At the HSE06@PBE level, the (10-10) surface of wurtzite AlSb (P63mc) (3.8 Å film) shows an ionization potential (IP) of 5.55 eV. Experimentally, AlSb (F-43m) has an ionisation energy of 5.2 eV.
At the BLYP level, a neutral Mg interstitial in Mg3AsSb (Pmm2) (30-atom cell) shows a calculated largest energy gap near the Fermi level of 0.428 eV and a calculated energy gap between occupied and unoccupied states of 0.000 eV.
According to PBE, the (110) facet of ScTaGe4 (F222, orthorhombic) (4.5 Å thick film) has a surface formation energy of 1.00 J m⁻².
According to PBEsol, a neutral Rb vacancy in Rb3As5O9 (P31m) (34-atom cell, from the pure elements) has a formation enthalpy of 4.14 eV.